compound	symmetry	system	functional	remark	integrated spin density summed over all Hf sites [electrons]	integrated spin density summed over all O sites [electrons]
o-hafnium(IV) oxide	Pca2<sub>1</sub>	vacancy on the Hf sublattice (V<sub>Hf</sub>), -3 charge state, S = 1/2, symmetry close to C1	HSE	this charge is never the stable one; the electron may be partly the host's own	-0.02	1.02